Simulation summary

[r2SCAN meta-GGA] SiCN2 (#31), +2% (001) biaxial strain: longest distance from C to its first shell of neighbours = 1.583 Å, strain normal to the (001) plane = -1.613 %